First-principles data

Calculations on C<sub>14</sub>H<sub>14</sub>N<sub>4</sub>O<sub>2</sub> (#2) with r²SCAN+rVV10 yield a mean electron effective mass of 9.80 m_e.
With r²SCAN+U, we obtain for SrCoPuO<sub>5</sub> (#15) a mean electron effective mass of 4.00 m_e.
With r2SCAN, we obtain for Sr3Rh2O6 (R-3c) a mean electron effective mass of 2.40 m_e.
With r²SCAN+rVV10, we obtain for ordered BeI<sub>0.5</sub>Cl<sub>1.5</sub> (#8) a mean electron effective mass of 0.69 m_e.
With r²SCAN+U, we obtain for MgMnGaO<sub>4</sub> (#91) a mean electron effective mass of 4.70 m_e.
With r²SCAN+rVV10, we obtain for C<sub>10</sub>H<sub>18</sub>BF<sub>3</sub>NO<sub>3</sub>PS (#2) a mean electron effective mass of 18.00 m_e.
Calculations on C44H32 (P-1) with r²SCAN+rVV10 yield a mean electron effective mass of 1.20 m_e.
With r²SCAN+U, we obtain for LiCaWF<sub>8</sub> (#82) a mean electron effective mass of 5.90 m_e.
With r²SCAN+rVV10, we obtain for ordered ZnTe<sub>0.5</sub>Se<sub>0.5</sub> (#160) a mean electron effective mass of 0.14 m_e.
With r²SCAN+U+rVV10, we obtain for K<sub>4</sub>VCl<sub>6</sub> (#128) a mean electron effective mass of 31.00 m_e.
With r²SCAN+U+rVV10, we obtain for BeCoI<sub>4</sub> (#82) a mean electron effective mass of 12.00 m_e.
With r²SCAN+U, we obtain for CrWF<sub>6</sub> (#148) a mean electron effective mass of 2.50 m_e.
With r2SCAN, we obtain for LaAg(CO3)2 (C2/c) a mean electron effective mass of 0.85 m_e.
Calculations on Ca(PF<sub>6</sub>)<sub>2</sub> (#115) with r²SCAN+rVV10 yield a mean electron effective mass of 0.66 m_e.
With r²SCAN+rVV10, we obtain for Bi<sub>3</sub>Se<sub>4</sub>Br (#12) a mean electron effective mass of 0.41 m_e.
With r²SCAN+rVV10, we obtain for Nb<sub>2</sub>SiTe<sub>4</sub> (#14) a mean electron effective mass of 0.45 m_e.